Calculated properties

(110)-oriented NbMo2 surface in #139, 11.2 Å thick film
functional: BLYP
remark: doubtful: it includes the strain energy of another functional's geometry
surface energy: 2.1 J/m^2

Mg2TiRh4In in #123, Ga on the In site, 1/4 substitution
functional: hybrid DFT (HSE06)
ΔE_sub: -0.5 eV

MgSc4PdCu2 in #166, Au on the Pd site, 1/4 substitution
functional: hybrid DFT (HSE06)
DOS within ~0.4 eV of EF: 0.600 states/eV per atom

Ca2VO3 in Immm, neutral V vacancy, 36-atom cell
functional: DFT-PBEsol
cell spin magnetic moment: 1 μB
largest single-site spin moment (m_max): 2.115 μB

CaMgPd in #62
functional: TM
DOS within ~0.4 eV of EF: 0.424 states/eV per atom

LaCoAs2 in P4/nmm
functional: hybrid DFT (HSE06)
remark: doubtful: it includes the strain energy of another functional's geometry
E_form: -0.9 eV/atom

MgZnS2 in P3m1, Cu substituting for Mg, 1 in 9
functional: DFT (r2SCAN)
lattice parameter a: 3.882 Å
unit cell dimension c: 6.382 Å
average of the 4 shortest interatomic distances from the doping site: 2.302 Å
change in average atomic volume: -1.235 %

CrCo2GaC in #123, neutral C vacancy, supercell of 30 atoms
functional: DFT (r2SCAN)
DOS within ~0.4 eV of EF: 0.565 states/eV per atom
degree of spin polarisation around EF: -30.03 %
cell spin magnetic moment: 24.44 μB
largest single-site spin moment (m_max): 2.265 μB

Pd4Au in #71
functional: EAM (force field)
remark: without LO-TO splitting
top zone-centre optical mode: 193 1/cm

Zn2GaPN4 in #31
functional: DFT-PBEsol
bulk modulus: 193 GPa

(100)-oriented ordered In0.5Ga0.5S surface in #15, 11.7 Å thick film
functional: hybrid DFT (HSE06)
theoretical electronic band gap: 0.3 eV

orthorhombic-I HfO2 in Pbca, (010) surface, 15.0 Å film
functional: hybrid DFT (HSE06)
surface energy: 1.9 J/m^2